Compound	Symmetry	Case	Theory	Remark	Result
Al(N(CH3)2)F2* → AlF2* + N(CH3)2* on NiAl(110) (mixed Al/Ni termination)	-	-	r²SCAN+rVV10//rev-vdW-DF2	the same calculation in rev-vdW-DF2 missed its lab check	activation barrier from the adsorbed reactant 1.11 eV; energy of the transition state relative to the gas-phase reactant -1.49 eV
single BN sheet on a polar monolayer Ga2Se3 substrate of the α-In2Se3 structure type	-	√7×√7 on √3×√3 cells, rotated by 11°, the polar layer strained to fit, the polar layer's dipole away from BN, which lies on its sixfold side	HSE06 on r²SCAN+rVV10 geometries	not checked against measurements	valence band offset (BN's edge minus the polar layer's) -0.027 eV; valence band edge of BN relative to the vacuum below the polar layer -5.443 eV
wurtzite GaN	P63mc	Si on Ga's site next to a vacancy of N, net spin 1 μB at charge +3 and 0 μB at charge +2, in a metastable form at charge +2	r2SCAN meta-GGA	one charge is never the lowest (negative U); the pair isn't bound at some charges; one charge would lose its carrier to a band; this method missed its lab check	transition level above valence band (+3/+2) -0.12 eV; transition level below conduction band (+3/+2) 2.49 eV
the aqueous cleavage of the Ga-O bond of Ga(OH)2(H2O)-OGa(OH)2(H2O) (a cluster model of Ga2O3) by H2SO4	-	3 further explicit waters, etchant at 1 mol/L, its parts already together, a path on which the metal first binds the new group	ωB97M-V/SMD//B3LYP-D4	this method missed its lab check; the metal has fewer neighbors than in many solids, so may react far more easily than its film; the metal may hold too few waters; ωB97M-V's barriers on metals are below measured ones; forms with a further bridge, which can be much lower, were left out	gas-phase electronic part of the Gibbs energy barrier at 25 °C 68.4 kJ/mol; continuum solvation part of the Gibbs energy barrier at 25 °C -16.3 kJ/mol; zero-point part of the Gibbs energy barrier at 25 °C 2.0 kJ/mol; thermal enthalpy part of the Gibbs energy barrier at 25 °C -2.6 kJ/mol; entropic (-TΔS) part of the Gibbs energy barrier at 25 °C 5.1 kJ/mol
gas-phase reaction Hf(nPr)4 → HfH(nPr)3 + propene	-	-	CCSD(T)//PBE0-D3(BJ)	not checked against measurements; the saddle lies below the separated products	activation enthalpy at 298 K (one step) 107.5 kJ/mol
hydroxylated monoclinic ZrO2 (-111) surface with a bridging OH density of 4.5 nm⁻²	-	reaction C6H11* + H2 → C6H12 + H* at a full inhibitor layer of 3-hexyne (bound by hexyne + H* → C6H11*; 3.0 per nm²), 1.33 nm² of surface per supercell	HSE06-D3(BJ)//r²SCAN+rVV10	r2SCAN+rVV10 missed its lab check on layers' densities and losses; the reference surface relaxed to a lower form	transition-state energy (relative to the separated reactants) 2.60 eV; reaction energy (from the separated reactants to the adsorbed products) -0.54 eV; reaction energy (from the separated reactants to the separated products) 0.15 eV; desorption energy of the gaseous product 0.69 eV
Al at the (21-31) twin boundary in hcp Ru	-	substituting on the most open Ru site, one solute atom per 0.93 nm²	r2SCAN meta-GGA	this method missed its lab check	segregation energy from a substitutional site in bulk Ru (negative if bound) -0.41 eV
amorphous InGaZnO4 (cooled at 270 K/ps)	-	In atom (bonded to 6 O; 2.84 Å from the defect) at interstitial H (charge +1; as a hydroxyl; nearest metals Zn at 2.5 Å, In at 2.8 Å, In at 2.8 Å, Ga at 3.0 Å and In at 3.1 Å)	r2SCAN meta-GGA	not checked against measurements; a learned potential made the glass; without the cell's charged background, about 0.2 eV higher per unit of positive charge; with the core hole its sign may differ	initial-state In 1s binding-energy shift (relative to its element's mean in the defect-free film) -0.24 eV; initial-state In 1s binding-energy shift (relative to the same atom without the defect) 0.42 eV
cubic aluminum phosphide	-	point defect Ti_{i}	DD-RSH-CAM	a lower state may be missing; less sure for a partly filled d or f shell; a charge may not be stable; this method missed its lab check	transition level above valence band (+3/+2) 0.17 eV; transition level below conduction band (+3/+2) 2.32 eV
gas-phase ion-pair formation e⁻ + CF3COF → CF3⁺ + FCO⁻ (much stretched) + e⁻	-	parent molecule: trifluoroacetyl fluoride	PBE0-D3(BJ)//ωB97X-D3(BJ)	not checked against measurements	thermochemical threshold energy at 0 K 10.71 eV
a-SiO2	-	one Cl2 molecule, at one cell's limiting aperture, a ring window of 9 Si and 9 O atoms, centered 2.13 Å from the closest atom of the undeformed glass, nearest contact Cl–O 2.70 Å	transition-state theory on r²SCAN+rVV10	not checked against measurements; a learned potential made the glass; uncertain by an order of magnitude or more; a real film may be far more permeable	log10 of the permeability in mol/(m s Pa) (that cell's, dilute gas, 200 °C) -31.5; log10 of the permeability in mol/(m s Pa) (that cell's, dilute gas, 400 °C) -26.9; log10 of the permeability in mol/(m s Pa) (that cell's, dilute gas, 900 °C) -22.1
isolated neutral Sr–Au diatomic system	-	lowest electronic state obtained, classical binary collision, repulsive part of the potential only, energy in the centre-of-mass frame	scalar-relativistic r²SCAN	not checked against measurements	momentum-transfer cross section (at 100 eV) 5.18 Å²; momentum-transfer cross section (at 300 eV) 3.38 Å²; momentum-transfer cross section (at 1000 eV) 1.96 Å²; momentum-transfer cross section (at 3000 eV) 1.08 Å²
tetragonal (P42/nmc) Hf0.5Zr0.5O2 with Gd on 3.12% of the cation sites and F on 1.56% of the anion sites	-	stress-free, one quasi-random Zr16Hf15GdO63F cell	r²SCAN+rVV10	this method missed its lab check	energy relative to the polar Pca21 phase 51.8 meV per formula unit
bixbyite indium oxide	Ia-3, No. 206	point defect V_{O}, charge state 0	r2SCAN meta-GGA	such values missed their lab check; this charge is never the stable one in HSE06	initial-state O 1s binding-energy shift from the perfect crystal (one atom 3.6 Å from the defect's centre, the higher in value of 2 sorts there) 0.08 eV; initial-state O 1s binding-energy shift from the perfect crystal (one atom 3.8 Å from the defect's centre) 0.06 eV
a Si dangling bond (backed by three C) near the interface of SiO2 on 4H-SiC(1-100)	-	0.4 Å into the 4H-SiC from interface 2, Fermi level at the VBM of 4H-SiC, against H2 molecules	r2SCAN meta-GGA	one site in one model; a nearby site is lower; a lower state of another sort isn't counted; not checked against measurements	formation energy from the H-passivated site (charge 0) 1.46 eV
HfCl4 adsorbed on bare InAs(110)	-	coverage 0.64 per nm², intact	r²SCAN+rVV10	-	deformation energy of the surface 0.40 eV; deformation energy of the adsorbate 1.79 eV; interaction energy of the deformed adsorbate and surface -3.44 eV; nonlocal dispersion term of the adsorption energy -0.44 eV; zero-point energy change on adsorption 0.01 eV; highest harmonic wavenumber of the adsorbate 375 cm-1
L12 ZrIr3	-	geometry optimized at the r²SCAN level	PBEsol + Boltzmann transport with a constant mean free path	the same calculation in r2SCAN missed its lab check	ordinary weak-field Hall coefficient at 295 K (negative if electron-like) 1.65 ×10⁻¹⁰ m³/C
clean Si(001) 2×1	-	reaction PH3(g) → PH2* + H* (dissociative adsorption; PH2 goes to the Si atom and H to the Sb atom) at the two atoms of one dimer (bare Si and bare Sb), slab model with a 2.36 nm² lateral cell	transition-state theory on rev-vdW-DF2//r²SCAN+rVV10	r2SCAN+rVV10 missed its lab check on barriers	log10 of the rate of crossing the barrier in s⁻¹ (from the gas at 1 Torr, per free site, 400 °C) 0.5; log10 of the rate of crossing the barrier in s⁻¹ (from the gas at 1 Torr, per free site, 600 °C) 1.0; log10 of the rate of crossing the barrier in s⁻¹ (from the gas at 1 Torr, per free site, 800 °C) 1.4; log10 of the rate of crossing the barrier in s⁻¹ (from the gas at 1 Torr, per free site, 1000 °C) 1.7
gas-phase dissociative ionization e⁻ + Ru(EtCp)Me(CO)2 → Ru(EtCp)Me(CO)⁺ + CO + 2 e⁻	-	-	ωB97M-V//ωB97X-D3(BJ)	not checked against measurements	thermochemical threshold energy at 0 K 8.99 eV
gaseous BaMe2	-	name: dimethylbarium	ωB97M-V//ωB97X-D3(BJ)	-	Ba 6s share of the extra electron's orbital in the relaxed anion 60 %; share of the extra electron's orbital in the relaxed anion that lies outside the free atoms' occupied shells 35 %; root-mean-square radius of the extra electron's orbital in the relaxed anion 3.9 Å
bare Cu(111) surface	-	reaction [C6H4N3]* + HfCp(NMe2)3 → NMe2* + [C6H4N3]Hf(C5H5)(NMe2)2* (HfCp(NMe2)3 = (cyclopentadienyl)tris(dimethylamido)hafnium) at a full inhibitor layer of benzotriazole (bound by benzotriazole → C6H4N3* + ½ H2; 4.7 per nm²), less one molecule per cell,, 1.48 nm² of surface per supercell	rev-vdW-DF2//r²SCAN+rVV10	not checked against measurements; a higher saddle may lie on the way; a surface atom is drawn up, over an unknown barrier; from a constrained structure, not a true saddle	transition-state energy (relative to the separated reactants) 1.80 eV; activation barrier (from the adsorbed state) 2.48 eV
perovskite-phase SrTiO3 with La occupying 1 of the Sr sites and N occupying 1 of the O sites in 4 formula units	-	lowest-energy config. found, stress = 0, SG P1, pseudocubic a ≤ b ≤ c, single domain, 0 K, const. strain	DFT-LDA	the same calculation in r2SCAN+rVV10 missed its lab check; the cell is polar, so this may be a frozen ferroelectric's response; omits the quantum motion that keeps real SrTiO3 non-polar	mean static permittivity 203; static permittivity along a 173; static permittivity along b 112; static permittivity along c 325
β-silicon nitride	-	Hf_{Si}-Si_{N} complex, Cs geometry, charge q = +3	HSE06 at r²SCAN's lattice	further local modes may be missing	bond length Si-N (the shortest at the defect) 1.661 Å
reaction Ir(EtCp)(cod)(g) → Ir(s) + 39/4 C(s) + 21/4 CH4(g)	-	cod: 1,5-cyclooctadiene	RPBE//rev-vdW-DF2	this method missed its lab check, putting depositions too far uphill	electronic reaction energy -5.19 eV; reaction free energy with each gas at 1 bar (200 °C) -8.25 eV; reaction free energy with each gas at 1 bar (300 °C) -8.82 eV; reaction free energy with each gas at 1 bar (400 °C) -9.37 eV